Calculated properties

[DD-PBE0 on HSE06 geometries] quartz (silicon(IV) oxide) in P3221, Zr-Hf pair (Zr_{Si}–Hf_{Si}), charge -1, spin 1/2, about C1 symmetry, nucleus: Hf with 4 O at 1.92 to 1.95 Å, part of the defect, 3.06 Å from the atom with the most spin (remark: hardly checked against measurements for such a metal; a lower, rearranged state exists; the isotropic part lacks core polarization): ¹⁷⁷Hf Fermi contact hyperfine interaction = 125 MHz, axial part (A∥ − A_iso)/2 of the ¹⁷⁷Hf hyperfine tensor = 14.5 MHz
[one-shot HSE06 on r²SCAN+rVV10 orbitals and geometries] free-standing brookite TiO2(210) slab with 4 cation layers, indexed on a 9.2 × 5.4 × 5.1 Å cell, with 4 H2O taken up on each face per 73 Å² cell (remark: not checked against measurements; sensitive to the arrangement of H; one-shot gaps come out too wide in this compound; the k-mesh can miss a band edge): electron affinity χ on the side with the higher vacuum level = 3.80 eV, lower-vacuum-level-side electron affinity = 3.43 eV, calculated bandgap energy (counting any surface states) = 4.27 eV
[transition-state theory with Eckart tunneling on PW6B95-D3(BJ)//ωB97X-D3(BJ)] gas-phase reaction of WOF4 with HN(CH3)2 giving WO(N(CH3)2)F3 and HF (remark: the same calculation in ωB97M-V missed its lab check on rates): log₁₀ of the second-order rate constant (cm³ molecule⁻¹ s⁻¹) in the infinite-pressure limit at 100 °C = -17.8, log₁₀ of the second-order rate constant (cm³ molecule⁻¹ s⁻¹) in the infinite-pressure limit at 200 °C = -16.9, log₁₀ of the second-order rate constant (cm³ molecule⁻¹ s⁻¹) in the infinite-pressure limit at 300 °C = -16.3, log₁₀ of the second-order rate constant (cm³ molecule⁻¹ s⁻¹) in the infinite-pressure limit at 400 °C = -15.9
[r2SCAN meta-GGA] antipolar Pbca phase of Hf0.5Zr0.5O2 with Ga and P substituted on 9.38% and 9.38% of the cation sites, respectively, stress-free, one quasi-random Hf13Zr13Ga3P3O64 cell (remark: not checked against measurements): energy difference from the monoclinic phase, E − E_monoclinic = 172.4 meV per formula unit
[HSE06 on r²SCAN+rVV10 geometries] bilayer of GaSe-type GaInTe2 (Te-In-Ga-Te from the bottom) on GaSe-type GaInTe2 (Te-Ga-In-Te from the bottom) in AbbA BccB stacking, sites lettered from the bottom, anions in capitals (remark: not checked against measurements): average electrostatic potential at the top-layer atoms relative to the bottom-layer atoms = -26.8 mV
[r²SCAN+rVV10] glassy SiO_x at x = 1.5 (Si44O66 structural model), one N2 molecule, at one cell's lowest site, centred 3.29 Å from the nearest atom of the undisturbed glass, closest contact N to O 3.18 Å, at rest (remark: the glass is a bond-switching model): total Bader charge of the molecule = -0.01 e, guest molecule bond length = 1.112 Å, displacement of the most displaced atom of the amorphous host = 0.02 Å, glass-network distortion energy ΔE_dist = 0.00 eV
[r²SCAN+rVV10 on r²SCAN geometries] extra Ge atom in OSG (SiCOH) with a CH3:Si ratio of 1:3, Fermi level at mid-gap (remark: not checked against measurements; the glass is a bond-switching model; a higher charge may be more stable; no lower charge was tried): thermodynamically stable charge state = 0.00 e
[r²SCAN+rVV10] a single Ga adatom on W(110) (remark: this method missed its lab check on metal adatoms): adsorption energy referenced to the isolated gas-phase atom (negative if bound) = -3.910 eV
[harmonic transition-state theory on r²SCAN+rVV10//rev-vdW-DF2] reaction Al(CH3)3I* + Cu* → Al(CH3)2I* + Cu(CH3)* on Cu(111) (remark: the same calculation in rev-vdW-DF2 missed its lab check on barriers; an adsorbate has partly split; the path may rise further; only an estimate, as no saddle converged): log10 of the forward rate constant in site⁻¹ s⁻¹ at 200 °C and unit coverages = 7.7, log10 of the forward rate constant in site⁻¹ s⁻¹ at 300 °C and unit coverages = 8.2, log10 of the forward rate constant in site⁻¹ s⁻¹ at 400 °C and unit coverages = 8.6
[r²SCAN+rVV10] H-terminated Si(110), reaction H* + H* → H2(g) (recombinative desorption) at two top atoms that face each other across a trough (Si-H and Ge-H), 1.25 nm² cell: zero-point correction to the activation barrier = -0.09 eV, ZPE correction to the reaction energy, with separated products as the final state = -0.15 eV
[ωB97M-V/SMD//B3LYP-D4] wet-etch step in which aqueous F⁻ together with NH4⁺ breaks the Si-Ge bond of SiH(GeH3)2-GeH3 (cluster model for SiGe), 3 further explicit waters, etchant at 1 mol/L, its parts already together, associative path (remark: this method missed its lab check): E_el(reactant complex) − E_el(separated reactants) = -28.9 kJ mol⁻¹, electronic energy of the first intermediate (adduct) relative to the separated reactants = -5.8 kJ mol⁻¹, INT2 electronic energy relative to infinitely separated reactants (bond broken, new substituent on the central atom) = 22.6 kJ mol⁻¹, electronic energy of the third TS with respect to the isolated reactants, Si-O bond forming coupled with H transfer = 49.2 kJ mol⁻¹, electronic energy of the product complex relative to the isolated reactants = -57.0 kJ mol⁻¹
[HSE06 on r²SCAN geometries] amorphous InGaO_x (In/Ga = 3/1), In atom (bonded to 5 O and 1 H; to 6 O without the defect; 2.30 Å from the defect) at an O vacancy holding one H (charge -1; as H on metal; the missing O was bonded to 2 In and 2 Ga; nearest metals Ga at 1.8 Å, In at 2.3 Å, In at 2.6 Å, Ga at 3.4 Å and Ga at 3.5 Å) (remark: such values missed their lab check, which had only other elements; a learned potential made the glass; the structure isn't a minimum in HSE06; it may ionize in a larger cell; metals trap two of the electrons, and in HSE06 such forms are almost never as stable as charge +1; includes a lasting rearrangement of the glass): indium-115 quadrupolar coupling C_Q = -228 MHz